{"formula": "amorphous oxide of In and Ga in the atomic ratio 2:1", "case": "O atom (of a hydroxyl; neighbours In at 2.26 Å (which has 6 O), In at 2.32 Å (6 O); H at 0.973 Å; 0.97 Å from the defect) at interstitial H (charge +1; as a hydroxyl; nearest metals In at 2.5 Å, Ga at 2.6 Å, In at 2.6 Å, Ga at 2.8 Å and In at 2.8 Å)", "xc": "r2SCAN", "remark": "such values missed their lab check; a learned potential made the glass", "¹⁷O quadrupole coupling C_Q (eQV_zz/h) [MHz]": -6.12, "η (EFG)": 0.21}
{"formula": "a-Ga2O3", "case": "O atom (bonded to 4 Ga; 2.78 Å from the defect) at an O vacancy holding one H (charge -1; as H on metal; the missing O was bonded to 3 Ga; nearest metals Ga at 1.4 Å, Ga at 1.5 Å, Ga at 2.6 Å, Ga at 2.8 Å and Ga at 3.4 Å)", "xc": "HSE06 on r2SCAN geometries", "remark": "such values missed their lab check; a learned potential made the glass; the structure isn't a minimum in HSE06; metals trap two of the electrons", "¹⁷O quadrupole coupling C_Q (eQV_zz/h) [MHz]": -2.10}